DFT results

Within PBEsol + spin-orbit coupling + Landauer transport, the asymmetric 52.2° grain boundary (3 -4 0)/(2 -11 10) (Σ75) in fcc Au (remark: the same calculation in r2SCAN missed its lab check; may depend on the cell's size; may not be converged) is found to have a specific resistance of 0.296 fΩ m², a mean electron reflection probability of 20.9 % and a Landauer conductance per area of 0.7070 ×10¹⁵ S/m².
the bcc W(110) / 4 atomic planes of bcc Ta(110) / hcp Ru(0001) junction (written from the bottom layer up, lattice-matched with 5:5:6 surface cells, strains up to 2.7%, close-packed rows misoriented by 0° at the lower interface and 19° at the upper) was studied in r²SCAN + Landauer transport (remark: this method missed its lab check on sharp joins of pure metals; an idealized interface), where its specific resistance equals 2.17 fΩ m², its mean electron reflection probability (incident from the lower W) equals 58.6 %, its mean electron reflection probability (incident from the upper Ru) equals 81.2 % and its Landauer conductance per area equals 0.3214 ×10¹⁵ S/m².
Within PBEsol + Landauer transport, the metal/barrier/metal stack of fcc Cu(111), 6 atomic planes of NaCl-structure TiN(001), and fcc Cu(111) (stack listed bottom to top, 5:3:5 surface unit cells, maximum strain 2.3%, twist between close-packed rows of successive crystals 14° then 14°, leads aligned) (remark: the same calculation in r2SCAN missed its lab check on sharp joins of pure metals; an idealized interface) is found to have a specific resistance of 2.34 fΩ m², a mean electron reflection probability of 72.3 % and a Landauer conductance per area of 0.3090 ×10¹⁵ S/m².
Within PBEsol + Landauer transport, the Σ7 (321)[-111] symmetric tilt grain boundary in bcc Nb (remark: the same calculation in r2SCAN missed its lab check) is found to have a specific resistance of 0.604 fΩ m², a mean electron reflection probability of 53.4 % and a Landauer conductance per area of 0.8845 ×10¹⁵ S/m².
Within r²SCAN + Landauer transport, the CsCl-type IrAl(110) / about 10 Å of melt-quenched TiN / CsCl-type IrAl(110) junction (lowest-energy structure of 3 small-cell samples, stack written from bottom to top, close-packed directions parallel) (remark: this method missed its lab check on sharp joins of pure metals; a learned potential made the glass) is found to have a specific resistance of 15.7 fΩ m², a mean electron reflection probability of 82.9 % and a Landauer conductance per area of 0.05268 ×10¹⁵ S/m².
the C54 TiSi2(001) / rock-salt TiN(001) junction (bottom layer first, surface-cell ratio 7:15, at most 1.5% strain, each crystal's close-packed direction rotated by 2° relative to that of the one below, lattice parameters ordered a < b < c) was studied in LAK + Landauer transport (remark: the same calculation in r2SCAN missed its lab check on sharp joins of pure metals; an idealized interface; a lower structure may exist), where its specific resistance equals 2.08 fΩ m², its mean electron reflection probability (incident from the lower TiSi2) equals 46.0 %, its mean electron reflection probability (incident from the upper TiN) equals 74.4 % and its Landauer conductance per area equals 0.2893 ×10¹⁵ S/m².
the asymmetric 48.6° grain boundary (2 -5 0)/(-14 -1 8) (Σ87) in fcc Cu was studied in r²SCAN + Landauer transport (remark: this method missed its lab check), where its specific resistance equals 0.212 fΩ m², its mean electron reflection probability (incident from the (2 -5 0) grain) equals 19.2 %, its mean electron reflection probability (incident from the (-14 -1 8) grain) equals 20.0 % and its Landauer conductance per area equals 0.9266 ×10¹⁵ S/m².
Within PBEsol + Landauer transport, the asymmetric 8.9° tilt grain boundary about [111], (0 1 -1)/(1 5 -6) in fcc Ir (remark: the same calculation in r2SCAN missed its lab check; may not be converged) is found to have a specific resistance of 0.288 fΩ m², a mean electron reflection probability (incident from the (0 1 -1) grain) of 36.3 %, a mean electron reflection probability (incident from the (1 5 -6) grain) of 37.3 % and a Landauer conductance per area of 1.279 ×10¹⁵ S/m².
the Si-terminated fluorite CoSi2(111) / CsCl-type IrAl(110) junction (listed from the bottom up, strained by up to 2.3%, each crystal's close-packed rows turned from the last one's by 9°) was studied in LAK + Landauer transport (remark: the same calculation in r2SCAN missed its lab check on sharp joins of pure metals; an idealized interface), where its specific resistance equals 6.63 fΩ m², its mean electron reflection probability (incident from the lower CoSi2) equals 86.2 %, its mean electron reflection probability (incident from the upper IrAl) equals 61.4 % and its Landauer conductance per area equals 0.1112 ×10¹⁵ S/m².
the fcc Cu(001) / Ni-terminated CsCl-type NiAl(001) junction (bottom-up sequence, lattice matching 5:4 (surface cells), largest strain 0.7%, in-plane rotation of close-packed rows 27° per successive crystal) was studied in LAK + Landauer transport (remark: the same calculation in r2SCAN missed its lab check on sharp joins of pure metals; an idealized interface), where its specific resistance equals 0.707 fΩ m², its mean electron reflection probability (incident from the lower Cu) equals 45.4 %, its mean electron reflection probability (incident from the upper NiAl) equals 39.3 % and its Landauer conductance per area equals 0.5989 ×10¹⁵ S/m².
the hcp Ru(0001) / 7.1 Cl atoms per nm² / fcc Rh(111) junction (bottom layer first, strain at most 0.3%, close-packed rows parallel) was studied in PBEsol + Landauer transport (remark: the same calculation in r2SCAN missed its lab check on sharp joins of pure metals; an idealized interface), where its specific resistance equals 1.06 fΩ m², its mean electron reflection probability (incident from the lower Ru) equals 63.1 %, its mean electron reflection probability (incident from the upper Rh) equals 71.0 % and its Landauer conductance per area equals 0.6297 ×10¹⁵ S/m².
the Σ17 (223)[1-10] symmetric tilt grain boundary in rock-salt TiN was studied in LAK + Landauer transport (remark: the same calculation in r2SCAN missed its lab check on pure metals' clean boundaries), where its specific resistance equals 1.16 fΩ m², its mean electron reflection probability equals 60.3 % and its Landauer conductance per area equals 0.5202 ×10¹⁵ S/m².
the hcp Ru(0001) / Nb-terminated A15 Nb3Al(001) junction (bottom-up sequence, lattice matching 17:4 (surface cells), largest strain 1.6%, in-plane rotation of close-packed rows 7° per successive crystal) was studied in r²SCAN + Landauer transport (remark: this method missed its lab check on sharp joins of pure metals; an idealized interface; may not be converged; it has moments that may be an artifact), where its specific resistance equals 1.61 fΩ m², its mean electron reflection probability (incident from the lower Ru) equals 76.9 %, its mean electron reflection probability (incident from the upper Nb3Al) equals 48.7 % and its Landauer conductance per area equals 0.3896 ×10¹⁵ S/m².
Within PBEsol + spin-orbit coupling + Landauer transport, the (202̄5)[12̄10] STGB in hcp Re (remark: the same calculation in r2SCAN missed its lab check; a lower structure may exist) is found to have a specific resistance of 1.17 fΩ m², a mean electron reflection probability of 54.0 % and a Landauer conductance per area of 0.4625 ×10¹⁵ S/m².
Within r²SCAN + Landauer transport, the metal/barrier/metal stack of fcc Ir(111), 4 atomic planes of NaCl-structure TaC(001), and fcc Ir(111) (stack listed bottom to top, 15:10:15 surface unit cells, maximum strain 2.4%, twist between close-packed rows of successive crystals 4° then 4°, leads aligned) (remark: this method missed its lab check on sharp joins of pure metals; an idealized interface) is found to have a specific resistance of 3.17 fΩ m², a mean electron reflection probability of 85.6 % and a Landauer conductance per area of 0.2699 ×10¹⁵ S/m².
Within PBEsol + Landauer transport, the asymmetric 39° grain boundary (2 -1 2)/(3 -7 14) in C11b MoSi2 (remark: the same calculation in r2SCAN missed its lab check on pure metals' clean boundaries; a lower structure may exist; a form of nearly equal energy has another resistance; sensitive to the cell, as the crystal has few channels) is found to have a specific resistance of 19.1 fΩ m², a mean electron reflection probability (incident from the (2 -1 2) grain) of 72.1 %, a mean electron reflection probability (incident from the (3 -7 14) grain) of 74.5 % and a Landauer conductance per area of 0.03827 ×10¹⁵ S/m².
Within r²SCAN + Landauer transport, the (10-11)[1-210] symmetric tilt grain boundary in AlB2-type TiB2 (remark: this method missed its lab check on pure metals' clean boundaries) is found to have a specific resistance of 1.87 fΩ m², a mean electron reflection probability of 38.3 % and a Landauer conductance per area of 0.2046 ×10¹⁵ S/m².
the L12 Al3Sc(111) / 3 atomic planes of N-terminated rock-salt TiN(111) / L12 Al3Sc(111) junction (stacked bottom to top, 1:4:1 surface unit cells, max. strain 2.3%, parallel close-packed directions, aligned electrodes) was studied in LAK + Landauer transport (remark: the same calculation in r2SCAN missed its lab check on sharp joins of pure metals; an idealized interface), where its specific resistance equals 4.73 fΩ m², its mean electron reflection probability equals 71.8 % and its Landauer conductance per area equals 0.1518 ×10¹⁵ S/m².
Within r²SCAN + Landauer transport, the metal/barrier/metal stack of fcc Rh(111), 4 atomic planes of NaCl-structure TaN(001), and fcc Rh(111) (bottom-to-top order, 15:10:15 commensurate interface supercell (surface cells per layer), max. strain 2.2%, layer-to-layer twist of close-packed rows 4°, then 4°, top electrode twinned with respect to the bottom one) (remark: this method missed its lab check on sharp joins of pure metals; an idealized interface; it has moments that may be an artifact) is found to have a specific resistance of 5.10 fΩ m², a mean electron reflection probability of 91.8 % and a Landauer conductance per area of 0.1802 ×10¹⁵ S/m².
Within PBEsol + spin-orbit coupling + Landauer transport, bcc-Ta ATGB Σ3 (772̄)/(1 1 10) (tilt axis [11̄0]) (remark: the same calculation in r2SCAN missed its lab check) is found to have a specific resistance of 0.589 fΩ m², a mean electron reflection probability (incident from the (77-2) grain) of 50.4 %, a mean electron reflection probability (incident from the (1 1 10) grain) of 51.9 % and a Landauer conductance per area of 0.8682 ×10¹⁵ S/m².
Within r²SCAN + Landauer transport, the Σ25 (710)[001] symmetric tilt grain boundary in fcc Al (remark: this method missed its lab check) is found to have a specific resistance of 0.279 fΩ m², a mean electron reflection probability of 29.0 % and a Landauer conductance per area of 1.038 ×10¹⁵ S/m².
the asymmetric 26.5° grain boundary (7 -12 4)/(-13 -6 2) (Σ19) in bcc Mo was studied in LAK + Landauer transport (remark: the same calculation in r2SCAN missed its lab check), where its specific resistance equals 1.00 fΩ m², its mean electron reflection probability (incident from the (7 -12 4) grain) equals 53.4 %, its mean electron reflection probability (incident from the (-13 -6 2) grain) equals 54.1 % and its Landauer conductance per area equals 0.5376 ×10¹⁵ S/m².
the (415̄4) twin interface in WC-type MoP was studied in LAK + Landauer transport (remark: the same calculation in r2SCAN missed its lab check on pure metals' clean boundaries), where its specific resistance equals 1.73 fΩ m², its mean electron reflection probability equals 53.2 % and its Landauer conductance per area equals 0.3082 ×10¹⁵ S/m².
Within PBEsol + spin-orbit coupling + Landauer transport, the bcc tungsten (110) junction containing 3.5 carbon atoms per square nanometre at the interface (stacking from bottom to top, close-packed rows parallel) (remark: the same calculation in r2SCAN missed its lab check on sharp joins of pure metals; an idealized interface) is found to have a specific resistance of 0.684 fΩ m², a mean electron reflection probability of 33.8 % and a Landauer conductance per area of 0.4943 ×10¹⁵ S/m².